* Mo4W3Al (space group Pmmm): DFT-PBEsol Debye temperature from elastic constants 387.9 K
* SrAl₂S₄ (space group I422, No. 97), on the lattice of BaAl2S4: DFT-HSE06 calculated Eg^dir 4.857 eV
* ordered BeS₀.₅Se₀.₅ (space group P4̄m2, No. 115), +1% biaxial strain in the (100) plane: DFT-PBEsol E(ε) − E(0) 1.646 meV atom⁻¹, mean biaxial stress (tension positive) 1.927 GPa
* NaInS2 (space group P-3m1): LMBJ conduction-band effective mass 0.68 m0